With ωB97X-D3(BJ), we obtain for the gas-phase ligand exchange Nb(N(CH3)2)5 + SiH2Cl2 → Nb(N(CH3)2)4Cl + SiH2ClN(CH3)2 a length of the newly formed Nb–Cl bond in the first product of 2.47 angstrom, a Mayer bond order of the new Nb-Cl bond in the first product of 1.02, a Hirshfeld charge of Nb in the first product of 0.82 e, a Si-N bond length in the second product (bond formed by the reaction) of 1.70 angstrom, a Si-N Mayer BO (bond formed, product 2) of 1.21 and a net charge on Si in the second product from Hirshfeld population analysis of 0.36 e.